Computed values

1. Sn-doped 2H-MoTe2 (P63/mmc) with 4.17% of Mo sites substituted (5.4×10²⁰ cm⁻³), bulk layered host, neutral dopant superlattice, pristine r2SCAN+rVV10 lattice constants, dopant site symmetry -6m2: r²SCAN+rVV10 (remark: not checked against measurements) average first-shell distance around tin 2.896 Å, distance of Sn from the ideal lattice position 0.00 Å, M_tot per dopant 2 μB, avg. NN bond length of the replaced host atom (undoped) 2.722 Å